1. Tl$_{2}$BiGaI$_{6}$ [R3]: r2SCAN+rVV10 hull distance 86 meV atom⁻¹, atomisation energy per atom 2.42 eV per atom, crystal density 5.63 g/cm3, formation energy with SOC -0.454 eV per atom
2. Ir$_{2}$B$_{3}$ [C2/m]: r²SCAN bare Drude plasma energy 3.80 eV, smallest principal value of unscreened ħω_p 3.12 eV, fraction of incident sunlight absorbed by an opaque specimen 51 %, daylight transmittance of a 10 nm film 27 %, hyperbolic spectral bandwidth Δ(ħω) 0.00 eV, avg. Im ε$_{inter}$ for λ from 800 to 2500 nm 20
3. Ti$_{4}$GeSe$_{8}$ [R$\bar{3}$m]: r²SCAN Ti 3d projected DOS at the Fermi level (states/eV per Ti atom) 1.29, Ge 4s projected DOS at the Fermi level (states/eV per Ge atom) 0.016, Ge 4p projected DOS at the Fermi level (states/eV per Ge atom) 0.11, Se 4p projected DOS at the Fermi level (states/eV per Se atom) 0.085
4. W$_{2}$Ni$_{5}$Pt$_{5}$ [C2/m]: r²SCAN mean Bader charge on tungsten atoms 1.24 e, mean Bader charge on nickel atoms 0.13 e, mean Bader charge on platinum atoms -0.62 e
5. Na$_{2}$TlSbBr$_{6}$ [R3]: HSE06 calculated band-gap energy 3.2 eV
6. CsTcO$_{4}$ [Pnma]: r²SCAN conduction-band effective mass along b 3.6 m_e, effective electron mass in the c direction 8.1 m_e, electron effective mass along the a axis 10 m_e
7. Cu2AsS3 [Cc]: r²SCAN bulk modulus B 57 GPa
8. CaLa$_{2}$Ni$_{6}$Pt$_{3}$ [R$\bar{3}$m]: r²SCAN average QTAIM atomic volume of Ca 12.3 Å^3, average QTAIM atomic volume of La 19.8 Å^3, average QTAIM atomic volume of Ni 13.7 Å^3, average QTAIM atomic volume of Pt 20.3 Å^3
9. HgZn3(CO3)4 [R32]: r²SCAN splitting of the top two valence bands 0.12 eV
10. Rb$_{4}$Tb$_{3}$NpS$_{8}$ [R$\bar{3}$m]: r2SCAN+rVV10 total magnetization excluding 4f moments 4 μB per formula unit, magnetization excluding 4f moments 0.11 T
11. YTiO$_{3}$F [C2/m]: HSE06 calculated band-gap energy 5.3 eV
12. Ba$_{2}$GdMoO$_{6}$ [C2/m]: r2SCAN+U electron effective mass along the a axis 0.53 m_e, effective mass of electrons along the ab-plane normal 0.56 m_e